Simulation summary

According to LAK on r2SCAN geometries, an O atom (bonded to 1 In, 1 Ga and 1 Zn; 3.02 Å from the defect) at an O vacancy holding one H (charge +1; as H on metal; the missing O was bonded to 2 In and 2 Zn; nearest metals In at 2.0 Å, Zn at 2.2 Å, Zn at 2.2 Å, In at 2.6 Å and Zn at 3.2 Å) in a-InGaZnO4 (remark: such values missed their lab check; a learned potential made the glass) has a ¹⁷O quadrupolar coupling constant C_Q of 3.06 MHz.